Computed values

We ran r2SCAN with HSE06 band edges on Au_Al in luzonite Ga3AlAs4 (alloy with an ordered atomic arrangement) and found that its zero phonon line (hole capture at charge -2) is 0.87 eV, its relaxation energy (hole capture at charge -2) is 0.14 eV, its mean phonon energy (hole capture at charge -2) is 19 meV, its lower bound on the Huang Rhys factor (hole capture at charge -2) is 7.2, its classical barrier to nonradiative capture (hole capture at charge -2) is 0.95 eV and its emission width at 300 K (hole capture at charge -2) is 0.20 eV.
When an O atom (bonded to 2 In and 2 Ga; 2.91 Å from the defect) at interstitial H (charge +1; as a hydroxyl; nearest metals Ga at 2.5 Å, In at 2.6 Å, In at 2.9 Å, Ga at 3.1 Å and Ga at 3.2 Å) in amorphous In-Ga-O with In:Ga = 1:1 is calculated with DFT (r2SCAN) (remark: such values missed their lab check; a learned potential made the glass; the sign means little, as η is near 1), the quadrupole coupling C_Q of ¹⁷O is -2.36 MHz and the field-gradient asymmetry η is 0.96.
When the elementary step H2O2* + Cl* ⟶ OOH* + HCl* on Cl-precovered Rh(111) at 6.0 Cl per nm² (slab area 1.01 × 10⁻¹⁴ cm² per cell) is calculated with harmonic transition-state theory on rev-vdW-DF2 (remark: this method missed its lab check on clean surfaces' barriers; an adsorbed state may be short-lived; only an estimate, as no saddle converged), the log10 of the forward rate constant in s⁻¹ (200 °C, per site at unit coverages) is 3.3, the log10 of the forward rate constant in s⁻¹ (300 °C, per site at unit coverages) is 4.7, the log10 of the forward rate constant in s⁻¹ (400 °C, per site at unit coverages) is 5.7 and the log10 of the backward rate constant in s⁻¹ (300 °C, per site at unit coverages) is 12.7.
We ran harmonic transition-state theory on RPBE//rev-vdW-DF2 on SiHI3* → SiHI2* + I* on Co/Si-terminated CoSi2(110) (remark: an earlier saddle may be higher; it probably has a faster way to split; no saddle, and the path may rise further) and found that its log10 of the backward rate constant in s⁻¹ (300 °C, per site at unit coverages) is -0.4 and its log10 of the reaction probability per collision from the gas (300 °C) is -9.4.
When a single Ga adatom on Ni(111) is calculated with RPBE, the distance to the nearest Ni atom (at its lowest site) is 2.44 Å, the height above the clean surface's outermost atom (at its lowest site) is 1.95 Å, the Bader charge (at its lowest site) is 0.33 e, the magnitude of its Hirshfeld spin moment (at its lowest site) is 0.12 μB and the energy in the hcp hollow less that in the fcc hollow is -0.005 eV.
We ran DFT (r2SCAN) on InAlP2, P-4m2 phase, with 1.56% of P replaced by S (3.4 × 10^20 cm^-3) (ordered alloy, periodic dopants in charge state q = 0, undoped lattice parameters from r2SCAN, w/o SOC) (remark: the same calculation in HSE06 missed its lab check) and found that its optical effective mass (undoped host with as many electrons in rigid bands) is 0.428 m_e and its unscreened plasma energy (undoped host with as many electrons in rigid bands) is 1.05 eV.
When the band of the umbrella of CH3 bonded to N (2 modes per cell) at the reacting site after the step N-Hf(NH2)(NMe2)2* + NH3 → N-Hf(NH2)2(NMe2)* + HNMe2 (earlier: Hf(NMe2)4 binds at N-H and loses NMe2 as HNMe2, then NH3 replaces the grafted group's NMe2 with NH2, releasing HNMe2) on NH2/NH-terminated β-Si3N4(0001) (6.0 NH2 nm⁻², 6.0 NH nm⁻²) (computational cell 1.5 nm² in area) is calculated with DFT-PBEsol (remark: not checked against measurements; another conformer than in r2SCAN+rVV10; the product may have lower forms), the infrared intensity (per cell, field normal to the surface) is 0.3 km/mol.
When vacancy-assisted La migration in Ni-Al compound Ni2Al3 (P-3m1) (on the Ni sublattice, in a pair with one Ni vacancy) is calculated with DFT (r2SCAN) (remark: not checked against measurements; an upper bound; activation energies built on it missed their lab check), the migration barrier (within the (001) plane) is 3.28 eV and the upper bound on the migration barrier (in all three dimensions) is 3.82 eV.